Computed values

At the r²SCAN level, Ti2Pt2C in P-3m1 shows a formation enthalpy of -0.8 eV/atom.

According to r2SCAN+rVV10, K₂ZnZrSe₃S in Pm, No. 6 has a formation enthalpy of -1.4 eV/atom.

At the HSE06 level, NiGeTeO6 in P312 shows a formation enthalpy of -1.3 eV/atom.

At the r²SCAN level, ScZr₅ZnSb in Immm, No. 71 shows a formation enthalpy of -0.3 eV/atom.

At the r²SCAN level, NaCo₁₂Ni₈InGaB₆ in F-43m, No. 216 shows a formation enthalpy of -0.1 eV/atom.

According to HSE06, La₃Bi₉O₁₆(NO₃)₄ in Pmm2, No. 25 has a formation enthalpy of -1.4 eV/atom.

At the r²SCAN level, Co₂AlTe in I4/mmm, No. 139 shows a formation enthalpy of -0.2 eV/atom.

According to GGA-PBEsol, double perovskite Ba₂YNbO₆ has a formation enthalpy of -3.2 eV/atom.

At the r2SCAN+rVV10 level, Ba₂P₂S₆ in P-1, No. 2 (spin polarization neglected) shows a formation enthalpy of -1.4 eV/atom.

At the r²SCAN level, KBa₇V₄O₁₆TeI in Cm, No. 8 shows a formation enthalpy of -2.9 eV/atom.

According to r²SCAN, AgCu2O4 in P21/c has a formation enthalpy of -0.5 eV/atom.

According to HSE06, Mg3Ga2SnO8 in P2/m has a formation enthalpy of -2.3 eV/atom.

At the r2SCAN+rVV10 level, Zn₄Se₃Cl₂ in P2₁, No. 4 shows a formation enthalpy of -1.0 eV/atom.

At the r2SCAN+rVV10 level, KTl₃Cl₄ in Im-3m, No. 229 shows a formation enthalpy of -1.5 eV/atom.

According to r²SCAN, Y5Ge4 in R3 has a formation enthalpy of -0.9 eV/atom.

At the r2SCAN+rVV10 level, SrMgIr in P4/nmm, No. 129 shows a formation enthalpy of -0.2 eV/atom.